Simulation summary

crystal; space group; theory; refractive index at 589 nm (E ⊥ c); refractive index for 589 nm light polarised parallel to the c-axis
La3Si6N11; P4bm, no. 100; r2SCAN shifted to the HSE06 gap; 2.27; 2.21